First-principles data

[WC] ScPtGe [Pnma]: density of electronic states g(E) within roughly 0.4 eV on either side of the Fermi level = 0.425 states/eV per atom
[r2SCAN+D3(BJ)-ATM+SOC] Sr2MgIn7 [P-4m2], neutral Sr-on-Mg antisite, 40-atom cell: density of electronic states g(E) within roughly 0.4 eV on either side of the Fermi level = 0.297 states/eV per atom
[r2SCAN+D3(BJ)] trigonal Sn2TaSSe5 [P3m1, no. 156]: density of electronic states g(E) within roughly 0.4 eV on either side of the Fermi level = 0.233 states/eV per atom
[HSE] tetragonal La5SiTe4 [I4/m, no. 87], Ba-on-La substitution (next to 2 Si and 4 Te), 1/20 substitution: density of electronic states g(E) within roughly 0.4 eV on either side of the Fermi level = 0.432 states/eV per atom
[HISS] FePdNi6 [P-6m2]: density of electronic states g(E) within roughly 0.4 eV on either side of the Fermi level = 0.230 states/eV per atom, spin polarization near the Fermi level = -24.51 %, max. atomic spin moment m_s = 3.423 μ_B
[vdW-DF3-opt1] triclinic Sc2Co2Si (scandium cobalt silicide) [P-1, no. 2]: density of electronic states g(E) within roughly 0.4 eV on either side of the Fermi level = 0.844 states/eV per atom
[r²SCAN] Hf4Ir3Zn [I4/mmm], neutral B interstitial, 32-atom cell: density of electronic states g(E) within roughly 0.4 eV on either side of the Fermi level = 0.506 states/eV per atom
[GGA-PBEsol] orthorhombic lanthanum ferrite [Pnma, no. 62], H-on-O substitution (5-fold site), 1/24 substitution: density of electronic states g(E) within roughly 0.4 eV on either side of the Fermi level = 0.512 states/eV per atom, spin polarization near the Fermi level = -66.70 %, M_tot per cell = 22.4 μ_B, max. atomic spin moment m_s = 2.765 μ_B
[r2SCAN+rVV10] tetragonal VNi14Ge (vanadium nickel germanide) [P4/mmm, no. 123], neutral missing Ni atom (site 1 of 5), 32-site supercell (remark: doubtful): density of electronic states g(E) within roughly 0.4 eV on either side of the Fermi level = 0.932 states/eV per atom, spin polarization near the Fermi level = -59.43 %, M_tot per cell = 11.55 μ_B, max. atomic spin moment m_s = 0.941 μ_B
[GGA-PBEsol] orthorhombic TiW2NbO8 (titanium tungsten niobium oxide) [Pmmm, no. 47]: density of electronic states g(E) within roughly 0.4 eV on either side of the Fermi level = 0.492 states/eV per atom
[r²SCAN] orthorhombic TiRuSi (titanium ruthenium silicide) [Pnma, no. 62], Hf-on-Ti substitution, 1/8 substitution: density of electronic states g(E) within roughly 0.4 eV on either side of the Fermi level = 0.434 states/eV per atom
[r²SCAN] ε-tricobalt nitride, Sb-on-Co substitution, 1/18 substitution (remark: doubtful): density of electronic states g(E) within roughly 0.4 eV on either side of the Fermi level = 0.771 states/eV per atom, spin polarization near the Fermi level = -36.10 %, M_tot per cell = 16.05 μ_B, max. atomic spin moment m_s = 1.642 μ_B
[rSCAN] cubic ZnPb3Si2 (zinc lead silicide) [Pn-3m, no. 224] (remark: doubtful): density of electronic states g(E) within roughly 0.4 eV on either side of the Fermi level = 0.477 states/eV per atom
[DFT-LDA] orthorhombic LaPtGa3 intermetallic [Fmm2, no. 42]: density of electronic states g(E) within roughly 0.4 eV on either side of the Fermi level = 0.470 states/eV per atom
[r2SCAN+SOC] cubic BaAuGe (barium gold germanide) [P213, no. 198], Pt-on-Au substitution, dopant: Pt, 12.5%: density of electronic states g(E) within roughly 0.4 eV on either side of the Fermi level = 0.454 states/eV per atom
[r²SCAN] orthorhombic VWS3Se [Imm2, no. 44]: density of electronic states g(E) within roughly 0.4 eV on either side of the Fermi level = 0.134 states/eV per atom, spin polarization near the Fermi level = -54.05 %, max. atomic spin moment m_s = 1.011 μ_B